Simulation summary

PBE+D3(BJ) run on orthorhombic HAlO2 (space group Cmc2_1), -0.8% biaxial strain in the (010) plane finished: directionally averaged hole effective mass (harmonic mean) = 1.231 m_e, strain energy = 1.400 meV/atom, average in-plane stress (tensile positive) = -3.119 GPa
DFT (PBEsol) run on ZrO2 (space group Pca21), +3% biaxial strain in the (100) plane finished: directionally averaged hole effective mass (harmonic mean) = 1.786 m_e, strain energy = 25.90 meV/atom, average in-plane stress (tensile positive) = 12.23 GPa